Computed values

r2SCAN+rVV10 gives Sr2TeI2 (P-3m1) a heat of formation of -1.97 eV/atom.
r2SCAN+rVV10 predicts that CuInIBr3 (#1) has a heat of formation of -0.67 eV/atom.
r2SCAN+rVV10 shifted to the HSE06 gap predicts that C16H11NO (#2) has a refractive index in the long-wavelength limit of 2.07, an optical dielectric constant of 4.29, a n(589 nm) of 2.32, a zero-frequency electronic birefringence Δn(0) of 1.274, a birefringence at 589 nm of 1.746 and an E_onset (direct absorption, α = 1/μm) of 2.94 eV.
DFT (r2SCAN) gives Sc2Pt3CuSi4 (P-4m2) a DOS at EF with SOC of 0.44 per eV per atom and an atomization energy per atom with SOC of 5.51 eV/atom.